DFT results

Formula & Space group & Case & measured & Method & Remark & Result \\
\hline
C₃H₆O & P2₁/c, monoclinic & at a pressure of 1.5 GPa & - & r2SCAN+rVV10 & - & hole effective mass (harmonic mean over directions) 4.718 m_e \\
Te (tellurium) & Pm3̄m, cubic & - & Te (P3121): bulk modulus 23.3 GPa (298 K) & DFT (r2SCAN) & - & bulk modulus 55 GPa \\
NbFe₂Al intermetallic & P4/mmm, tetragonal & - & - & DFT (PBEsol) & - & bulk modulus 213 GPa \\
layered perovskite Sr2RuO4 & I4/mmm & at 15 GPa & Sr2RuO4 (K2NiF4 type, I4/mmm) at ambient pressure: a = 3.87, c = 12.74 Å, density 5.911 g/cm³ & DFT (r2SCAN) & - & unit-cell parameter a 3.759 Å; c 12.42 Å; calculated density 6.438 g/cm³; mean nearest-neighbor separation 2.056 Å; shortest O–neighbor distance in the first coordination shell 1.880 Å; maximum first-shell O–neighbour separation r_max 2.041 Å \\
Ga₄Al₂As₃Sb₃ & P3m1, trigonal & ε_biax = -3% in the (0001) plane & - & N12-SX & - & calculated E_gap 0.58 eV \\
ordered Al₀.₅Ga₀.₅N & P3m1, trigonal & - & - & DFT-LDA & - & volume 10.9 Å3/atom \\
BaNiS₃ (barium nickel sulfide) & P6₃/mmc, hexagonal & - & - & HISS & doubtful & calculated smallest valence-to-conduction band gap at the same k-point 0.983 eV \\
Na₂ZnSiS₄ & I4̄, tetragonal & at a pressure of 2 GPa & - & DFT (PBEsol) & - & unit-cell parameter a 6.327 Å; c 8.159 Å; calculated density 2.721 g/cm³; mean nearest-neighbor separation 2.306 Å; ⟨d⟩ from the S site to its 2 NNs 2.210 Å \\